A C monovacancy paired with Mg substituting for Si in 4H-silicon carbide (4H polytype, charge +1, spin 1/2, on the hexagonal site of Si and the quasi-cubic site of C, about C1 symmetry, nucleus: Si with 4 C at 1.85 to 1.89 Å, 1.85 Å from the atom with the most spin, mean of 2 alike) was studied in r²SCAN on HSE06 geometries, where its local spin population from Voronoi analysis equals 0.004 electrons.
Within PBEsol on HSE06 geometries, N on Si's site in β-Si3N4 [P63/m] (charge 0, spin 1/2, about C1 symmetry, nucleus: Si with 4 N at 1.71 to 1.85 Å, 2.99 Å from the atom with the most spin) is found to have a local spin population from Voronoi analysis of 0.012 electrons.
Within DD-PBE0 on HSE06 geometries, a Ta interstitial defect in c-silicon (charge 0, spin 1/2, about C3v symmetry, nucleus: Si with 4 Si at 2.32 to 2.48 Å and 1 Ta at 2.46 Å, 2.46 Å from the atom with the most spin, mean of 3 alike) (remark: sensitive to the k-mesh) is found to have a local spin population from Voronoi analysis of 0.025 electrons.
Within r²SCAN on HSE06 geometries, a B monovacancy in boron nitride [F-43m, cubic] (charge 0, spin 3/2, about Td symmetry, nucleus: B with 4 N at 1.52 to 1.58 Å, 1.52 Å from the atom with the most spin, mean of 12 alike) is found to have a local spin population from Voronoi analysis of -0.007 electrons.
A Cu interstitial defect in monoclinic hafnium oxide [P21/c, monoclinic] (charge 0, spin 1/2, about C1 symmetry, nucleus: Hf with 7 O at 2.04 to 2.29 Å, 4.29 Å from the atom with the most spin) was studied in r²SCAN on HSE06 geometries (remark: this charge is never the stable one), where its local spin population from Voronoi analysis equals 0.022 electrons.
Within HSE06, N substituting for O paired with As substituting for Si in quartz (silica) [P3221, trigonal] (charge -1, spin 1/2, about C1 symmetry, nucleus: Si with 4 O at 1.60 to 1.63 Å, 3.08 Å from the atom with the most spin) (remark: this charge is never the stable one) is found to have a local spin population from Voronoi analysis of 0.002 electrons, a s contribution to the site's PAW-sphere spin magnetisation of -0.001 electrons, a site-projected net spin of p character (PAW sphere) of -0.001 electrons and a d-projected spin magnetization within the atom's PAW sphere of 0.002 electrons.
Ti on Hf's site in HfZrO4 [Pc] (polar orthorhombic phase, Hf and Zr in alternate (001) planes, charge -1, spin 1/2, about C1 symmetry, nucleus: Hf with 7 O at 2.04 to 2.30 Å, 3.75 Å from the atom with the most spin) was studied in DD-PBE0 on HSE06 geometries, where its local spin population from Voronoi analysis equals 0.002 electrons.
Within HSE06, a vacancy of O next to a vacancy of Si in HfSiO4 [I41/amd] (charge -1, spin 1/2, about C1 symmetry, nucleus: Hf with 8 O at 2.05 to 2.27 Å, 2.05 Å from the atom with the most spin) (remark: this charge is never the stable one) is found to have a local spin population from Voronoi analysis of -0.004 electrons, a site-projected net spin of p character (PAW sphere) of 0.001 electrons and a d-projected spin magnetization within the atom's PAW sphere of -0.004 electrons.
Within r²SCAN on HSE06 geometries, a N interstitial defect in cubic diamond (carbon) (charge 0, spin 1/2, about C2v symmetry, nucleus: C with 1 N at 1.27 Å and 2 C at 1.42 Å, with the most spin) is found to have a local spin population from Voronoi analysis of 0.685 electrons.
Ti substituting for Si in sinoite (disilicon dinitride oxide) (charge -2, spin 1, about C1 symmetry, nucleus: Si with 1 O at 1.64 Å and 3 N at 1.65 to 1.75 Å, 3.07 Å from the atom with the most spin) was studied in HSE06 (remark: this charge is never the stable one; the ground state is unsure), where its local spin population from Voronoi analysis equals 0.011 electrons, its s contribution to the site's PAW-sphere spin magnetisation equals 0.005 electrons, its site-projected net spin of p character (PAW sphere) equals 0.004 electrons and its d-projected spin magnetization within the atom's PAW sphere equals 0.002 electrons.
Within PBEsol on HSE06 geometries, a H interstitial defect in bixbyite yttrium oxide (charge 0, spin 1/2, about C3 symmetry, nucleus: Y with 6 O at 2.25 to 2.32 Å, 4.14 Å from the atom with the most spin, mean of 3 alike) (remark: this charge is never the stable one) is found to have a local spin population from Voronoi analysis of 0.001 electrons.
A vacancy of As next to interstitial H in zinc-blende GaAs [F-43m] (charge +1, spin 1/2, about Cs symmetry, nucleus: Ga with 1 H at 1.60 Å and 3 As at 2.45 to 2.46 Å, 3.94 Å from the atom with the most spin) was studied in r²SCAN on HSE06 geometries (remark: this charge is never the stable one), where its local spin population from Voronoi analysis equals 0.028 electrons.
Within DD-PBE0 on HSE06 geometries, a Ga monovacancy paired with Sn substituting for Ga in IGZO [P2/m, monoclinic] (Ga and Zn ordered in rows, charge -1, spin 1/2, about C1 symmetry, nucleus: Sn with 5 O at 1.94 to 2.06 Å, part of the defect, 4.01 Å from the atom with the most spin) (remark: this charge is never the stable one) is found to have a local spin population from Voronoi analysis of 0.000 electrons.
Within PBEsol on HSE06 geometries, F on O's site in α-Al2O3 [R-3c] (charge 0, spin 1/2, about C2 symmetry, nucleus: F with 2 Al at 1.78 Å, part of the defect, 2.5 Å from the atom with the most spin) (remark: this charge is never the stable one) is found to have a local spin population from Voronoi analysis of 0.145 electrons.
An O self-interstitial in hexagonal lanthanum oxide [P-3m1, trigonal] (charge +1, spin 1/2, about Ci symmetry, nucleus: La with 7 O at 2.28 to 2.73 Å, 2.55 Å from the atom with the most spin, mean of 2 alike) was studied in PBEsol on HSE06 geometries (remark: this charge is never the stable one), where its local spin population from Voronoi analysis equals 0.011 electrons.
A Si monovacancy in zinc-blende SiGe (an ordered alloy, charge -3, spin 1/2, about C2v symmetry, nucleus: Ge with 3 Si at 2.43 to 2.47 Å, with the most spin, mean of 2 alike) was studied in r²SCAN on HSE06 geometries, where its local spin population from Voronoi analysis equals 0.187 electrons.